When Cl6 Fr4 Mn1 in #139 is calculated with r²SCAN+U+rVV10, the formation energy per atom is -2.07 eV/atom. We ran HSE06 on Ba2 Ni1 O6 Th1 in #166 and found that its calculated minimum direct energy gap is 2.63 eV. We ran r²SCAN on Co3 Cu3 Se8 in #166 and found that its total magnetic moment per atom is 0.00 Bohr magnetons per atom. When O6 Pb2 Ti1 in #13 is calculated with r²SCAN+rVV10, the calculated density is 8.39 g/cm3, the E$_{hull}$ (compound itself excluded from the hull) is 5 meV atom⁻¹ and the atomization energy per atom is 4.94 eV/atom. When Al3 Mn1 Ti4 in #123 is calculated with r²SCAN, the bulk modulus B$_0$ is 109 GPa. We ran r²SCAN on Mg4SiN4 in Cmcm and found that its formation energy per atom is -0.96 eV/atom. We ran r²SCAN on YZrMnB6 in Pbam and found that its total magnetic moment per atom is 0.00 Bohr magnetons per atom. We ran r²SCAN on Cd3 Cu1 Lu2 Mn2 S13 Tl3 Zn3 in #8 and found that its total magnetic moment per atom is 0.00 Bohr magnetons per atom. When Nb1 Ni3 Se5 in #62 is calculated with r²SCAN+rVV10, the formation energy per atom is -0.53 eV/atom. We ran r²SCAN on Cu1 Ru2 Sn1 in #40 and found that its total magnetic moment per atom is 0.00 Bohr magnetons per atom. We ran PBEsol+DMFT at 600 K with a fixed double counting, paramagnetic on Fe4 Sb12 Tl1 in #204 (double counting: fixed, kelvin: 600) and found that its band gap of the paramagnetic state from DMFT is 0.0 eV, its m*/m$_{DFT}$ from DMFT is 1.80, its DMFT electronic specific heat coefficient per formula unit is 163.1 mJ/(mol K²), its local magnetic moment at long times in dynamical mean-field theory is 0.90 μ_B and its instantaneous local moment (DFT+DMFT) is 1.84 μ_B. We ran HSE06 on As2 Cr1 Mn2 O2 Sr2 in #139 and found that its calculated minimum direct energy gap is 1.63 eV.